DFT results

Task: estimate the LAK result for Ca6HfSe6S2 (space group I4/mmm) (remark: doubtful: it includes the strain energy of another functional's geometry).
Answer: E_form -2.1 eV/atom

Task: estimate the DFT-r2SCAN result for PdFeTe2 (space group P-3m1).
Answer: E_form -0.1 eV/atom

Q: What does DFT (LDA) give for PbSn5Se6 (space group C2/m) (remark: doubtful: it includes the strain energy of another functional's geometry)?
A: The E_form is -0.4 eV/atom.

Task: estimate the DFT-PBEsol result for ordered In0.75Al0.25P (space group R-3m).
Answer: E_form -0.1 eV/atom

Task: estimate the rVV10 result for a sheet of MnNb2S6 (space group C2/m) (1 layer) (remark: not the ground state).
Answer: E_form -0.9 eV/atom

Task: estimate the DFT-PBEsol result for ordered Ba0.75Sr0.25O (space group Cmmm).
Answer: E_form -2.6 eV/atom

Q: What does DFT-PBEsol give for ordered CdS0.2Se0.8 (space group I-4)?
A: The E_form is -0.6 eV/atom.

Q: What does DFT-HSE06 give for BaGa5 (space group P6/mmm) (remark: doubtful: it includes the strain energy of another functional's geometry)?
A: The E_form is -0.3 eV/atom.

Task: estimate the DFT-PBEsol result for Hf4CuZn (space group P4/mcc).
Answer: E_form -0.1 eV/atom

Task: estimate the rev-vdW-DF2 result for BaPdZn2 (space group R3m) (remark: doubtful: it includes the strain energy of another functional's geometry).
Answer: E_form -0.4 eV/atom

When La2O3 (A-type, P-3m1) is measured, the formation enthalpy is -1793.7 kJ/mol (298 K).
Q: What does PBEsol+D3 give for cubic lanthanum(III) oxide?
A: The E_form is -3.6 eV/atom.

Q: What does HSE06+D3(BJ) give for ordered Hf0.6Ti0.4SSe (space group Cm) (remark: doubtful: it includes the strain energy of another functional's geometry)?
A: The E_form is -1.6 eV/atom.